Computed values

ZnBr2, neutral Zn vacancy in a sheet, 36-atom cell | r2SCAN+D3(BJ)-ATM | E_vac − E_VBM 6.7 eV